Simulation summary

| Formula | Symmetry | Case | Method | Remark | Result | expt. |
|---|---|---|---|---|---|---|
| Al2 In1 O6 Sc1 | P-3m1 | Cl atom occupying an O lattice site (Cl_{O}) (site 2 of 3), sublattice concentration 1/24 | LAK | doubtful: it includes the strain energy of another functional's geometry | substitution energy E_sub 6.26 eV | - |
| β-gold monoselenide | - | - | PBE+D3(BJ) | - | DOS within ~0.4 eV of EF 0.186 states/eV per atom | - |
| MgCdS2 | R3m | (11-20) surface, 8.1 Å film | HSE06@PBE | - | VBM depth below vacuum 6.96 eV | - |
| ordered ScIn0.5Ga0.5O3 | R3 | - | PBEsol | - | ΔHf -2.66 eV/atom | - |
| TiMoN2 | P-6m2 | - | PBEsol | - | ΔHf -1.25 eV/atom | - |
| zirconium oxide | P42/nmc | (100) facet, d_slab = 7.2 Å | PBEsol | - | VBM depth below vacuum 6.07 eV | - |
| ordered KTa0.5Nb0.5O3 | Fm-3m | neutral vacant Nb site (Va_{Nb}), 40 atoms/cell | r2SCAN | - | calculated largest energy gap near the Fermi level 1.341 eV; calculated energy separation between the highest filled and lowest empty states 0.000 eV | undoped KTa0.5Nb0.5O3 (alloy): band gap = 3.6 eV |
| ordered BeSe0.75S0.25 | P-43m | neutral O interstitial (O_{i}), 64 atoms/cell | HSE06@PBE | - | calculated largest energy gap near the Fermi level 3.279 eV; calculated energy separation between the highest filled and lowest empty states 3.279 eV | - |
| corundum-type indium sesquioxide | - | (0001) facet, d_slab = 12.1 Å | HSE06@PBE | - | VBM depth below vacuum 7.35 eV | In2O3 (Ia-3): ionisation energy = 8.15 eV |
| S4 Sn1 Ti1 | P2/m | nanosheet, 1L nanosheet | rVV10 | doubtful | E_vac − EF 6.43 eV | - |
| Mg3 S1 Se1 Te1 | Imm2 | (100) facet, d_slab = 10.7 Å | PBEsol | - | calculated smallest direct gap 2.051 eV | - |
| Hf1 Pt1 S4 | P2/m | - | PBEsol | doubtful: the cell's symmetry or starting geometry may have kept it from a lower structure | direction-averaged hole mass mh (harmonic mean) 0.680 m₀ | - |
| ordered Mg0.2Cd0.8S0.2Te0.8 | Cm | neutral vacant Cd site (Va_{Cd}) (site 4 of 4), 30 atoms/cell | PBE | - | average outward displacement of the defect's nearest neighbors -0.254 Å; maximum change in position of a host atom 0.277 Å | - |
| gamma-tin(II) fluoride | P41212 | (001) facet, d_slab = 10.2 Å | LAK | - | electron affinity 2.47 eV | - |
| Ga4Sb3Bi | Pmm2 | - | PBEsol | - | volume per atom 29.3 Å3/atom | - |
| SrN2 | I4/mmm | (100) surface, 13.5 Å film | LDA | - | E_vac − EF 1.81 eV | - |
| Co1 Mn2 Ni1 | P4/mmm | (110) facet, d_slab = 4.0 Å | LDA | - | DOS within ~0.2 eV of EF 1.176 states/eV per atom; spin polarization near the Fermi level 5.35 %; max. atomic spin moment ms 3.649 μB | - |
| Al1 Ga6 In4 N12 Sc1 | Cm | - | mBJ | doubtful | direction-averaged hole mass mh (harmonic mean) 0.600 m₀ | - |
| B2 MgAu | - | Pd atom occupying an Au lattice site (Pd_{Au}), sublattice concentration 1/16 | PBEsol | - | DOS within ~0.4 eV of EF 0.274 states/eV per atom | - |
| Si2GeN4 | Fd-3m | - | PBE | - | energy of mixing ΔE_mix (reference states: Si3N4 and Ge3N4, both in space group Fd-3m) -49.94 meV per atom | - |
| Al2 As2 Ga1 P1 | P3m1 | neutral vacant Ga site (Va_{Ga}), 24 atoms/cell | r2SCAN | doubtful | net spin magnetization integrated over the cell 0.924 μB | - |
| zirconium monosilicide | P63/mmc | - | PBE | - | ⟨vF⟩ 4.049 10⁵ m/s | - |
| Co1 Ni2 Si6 | Immm | (001) facet, d_slab = 22.6 Å | PBEsol | - | E_vac − EF 4.88 eV | - |
| Al2 In2 N3 P1 | Cm | (010) facet, d_slab = 8.8 Å | RPBE+D3 | - | VBM depth below vacuum 5.14 eV | - |